[PBEsol] α-cristobalite SiO2(101) surface with 4.9 single silanol groups per nm², band of the O-H stretch of weakly hydrogen-bonded OH bonded to Si (the lower in wavenumber of 2 such; one mode per cell) at the reacting site before the step O-H* + Hf(MeCp)2Me(OMe) → O-Hf(MeCp)2Me* + MeOH, A_cell = 1.6 nm² (remark: such values missed their lab check in r2SCAN+rVV10): ν̃_harm = 3493 cm-1